Simulation summary

Crystal & Symmetry & Case & Theory & Result \\
\hline
InAlPAs & R3m & +1% biaxial strain in the (0001) plane & PBEsol+D3(BJ) & energy relative to the unstrained cell 2.228 meV/atom; mean in-plane stress, positive in tension 1.509 GPa \\
Ta$_2$NbRu intermetallic & P4/mmm & -2.25% biaxial strain in the (100) plane & PET-OMAD-S (machine-learned potential) & energy relative to the unstrained cell 16.60 meV/atom; mean in-plane stress, positive in tension -7.660 GPa \\
YAg2Zn2 & I4/mmm & +2.4% biaxial strain in the (110) plane, other dimensions held & PET-OMat-S (machine-learned potential) & energy relative to the unstrained cell 11.37 meV/atom; mean in-plane stress, positive in tension 3.615 GPa \\
TiNiCuAl & F-43m & -1% biaxial strain in the (001) plane & EAM (force field) & energy relative to the unstrained cell -0.267 meV/atom; mean in-plane stress, positive in tension 0.352 GPa \\
stannite Cu$_2$CdSnS$_4$ & - & +2.4% uniaxial strain along [001] & GGA-PBEsol & energy relative to the unstrained cell 1.631 meV/atom; uniaxial stress, positive in tension 1.084 GPa \\
Zn$_4$S$_2$SeTe & Pm & +1.6% uniaxial strain along [100], other dimensions held & Stillinger-Weber (force field) & energy relative to the unstrained cell 2.483 meV/atom; uniaxial stress, positive in tension 2.162 GPa \\
BaMgBiF & P4/nmm & +2% biaxial strain in the (001) plane & GGA-PBEsol & energy relative to the unstrained cell 3.997 meV/atom; mean in-plane stress, positive in tension 1.201 GPa \\
Na$_3$TeF & Pm$\bar{3}$m & +2.4% uniaxial strain along [111] & PET-OMAD-S (machine-learned potential) & energy relative to the unstrained cell 1.690 meV/atom; uniaxial stress, positive in tension 1.084 GPa \\
silver aluminum selenide (AgAlSe$_2$) & P$\bar{4}$m2 & +2.4% biaxial strain in the (001) plane & DFT-LDA & energy relative to the unstrained cell 5.008 meV/atom; mean in-plane stress, positive in tension 1.365 GPa \\
CaNi$_3$ZnAl intermetallic & P2/m & -0.5% uniaxial strain along [100] & PET-OMat-S (machine-learned potential) & energy relative to the unstrained cell 0.150 meV/atom; uniaxial stress, positive in tension -0.640 GPa \\
rock-salt GaN & Fm$\bar{3}$m & +2% uniaxial strain along [001], other dimensions held & GGA-PBEsol & energy relative to the unstrained cell 3.734 meV/atom; uniaxial stress, positive in tension 6.332 GPa \\
TaNO & C2/m & -2.4% biaxial strain in the (001) plane & AM05 & energy relative to the unstrained cell 23.69 meV/atom; mean in-plane stress, positive in tension -11.79 GPa \\